{"compound": "zirconium mononitride", "space_group": "Fm-3m", "system": "freestanding (110) thin film (t = 1.78 nm), number of atomic layers N = 11", "method": "DFT-r2SCAN", "remark": "this method missed its lab check on elements' work functions; magnetic here, unlike the bulk, perhaps spuriously", "electron work function [eV]": 3.58}
{"compound": "initially bare Au(100), after adsorbing 17.8 S per nm²", "system": "1.34 nm² cell", "method": "rev-vdW-DF2//r²SCAN+rVV10", "remark": "a rebuilt layer, which a real surface needn't reach; r2SCAN+rVV10 missed its lab check on level shifts", "φ [eV]": 5.99, "modification-induced work function change, ΔΦ [eV]": 0.68}
{"compound": "H-covered Rh(100) at a coverage of 13.9 H atoms/nm², starting from the clean surface", "system": "cell area 1.15 nm²", "method": "rev-vdW-DF2//r²SCAN+rVV10", "remark": "r2SCAN+rVV10 missed its lab check on level shifts; r2SCAN+rVV10's magnetism here may be an artefact", "φ [eV]": 5.85, "modification-induced work function change, ΔΦ [eV]": 0.47}
{"compound": "Al3Zr", "space_group": "I4/mmm", "system": "free-standing 1.94 nm thick (001) film, D023 structure, 13 atomic layers, both faces Al-terminated and cut 2.14 Å above the next Al/Zr layer", "method": "RPBE on rescaled r²SCAN geometries", "remark": "this method missed its lab check on elements' work functions", "electron work function [eV]": 4.12}